Computed values

When TiTeHI (R3m) is calculated with rVV10, the bulk modulus K is 38 GPa.